Computed values

With r2SCAN, we obtain for MgPtCuIn(1 1 0) surface (space group No. 216) (4.5-Å-thick slab) an avg. NN distance rNN of 2.632 angstrom, a slab thickness between the outermost nuclei of 2.774 angstrom and a smallest interatomic separation of 2.588 angstrom.
Calculations on Co3Ni2Al5 (space group No. 123) with PBEsol yield a formation energy of -0.64 eV per atom.
Calculations on Sb2CuCS2 (space group No. 8) with optPBE-vdW yield a mean density of states in a window of roughly ±0.4 eV centred on EF of 0.388 states/eV per atom.
With r2SCAN, we obtain for Mn substituting for Ti (MnTi) in ZrTi2TaGe2 (space group No. 99) (sublattice concentration 1/8) a spin polarization near the Fermi level of 6.03 %, a total spin magnetic moment of the cell of 1.425 μB and a maximum local spin moment of 2.055 μB.
Calculations on Hg6Zn5CdSe4Te8 (space group No. 42) with SOGGA (remark: doubtful: it includes the strain energy of another functional's geometry) yield a formation energy of -0.26 eV per atom.
Calculations on a neutral Nb monovacancy (VNb) (site 1 of 2) in TaNb2MoS8 (space group No. 25) (24-atom supercell) with r2SCAN+D3(BJ) yield a mean density of states in a window of roughly ±0.4 eV centred on EF of 0.475 states/eV per atom.
With r2SCAN, we obtain for W substituting for Ta (WTa) in Ta3Fe (space group No. 223) (sublattice concentration 1/24) a mean density of states in a window of roughly ±0.4 eV centred on EF of 0.665 states/eV per atom.
Calculations on MgMo2Si2(1 0 0) surface (space group No. 127) (9.9-Å-thick slab) with r2SCAN+SOC yield a calculated E_gap of 0.00 eV.
Calculations on Ni substituting for Cu in Cu2CdSnTe4 (space group I-42m) (1 in 8) with HSE06 (remark: doubtful) yield a total spin magnetic moment of the cell of 1 μB.
Calculations on a (101) film of Sr3Ca4 (about 9 Å thick ({710} on the underlying cubic axes)) with r2SCAN yield a WF of 2.73 eV.
Calculations on Re substituting for Ga (ReGa) (site 2 of 2) in monoclinic Ga2S3 (sublattice concentration 1/12) with r2SCAN (remark: doubtful) yield an average nearest-neighbor distance at the 4-coordinate dopant site of 2.256 angstrom.
Calculations on VMoNi12Ga2 (space group No. 139) with PBEsol yield a volume of 11.0 Å³ per atom.